Simulation summary

crystal	symmetry	system	functional	result
Ta<sub>2</sub>LiRbO<sub>6</sub>	#25	uniaxially strained by +2% along [100], zero transverse strain	optB88-vdW	electron band mass 0.51 m0
Cd<sub>3</sub>Sb<sub>2</sub>	#224	-	DFT-r2SCAN	atomic volume 30.9 Å³ per atom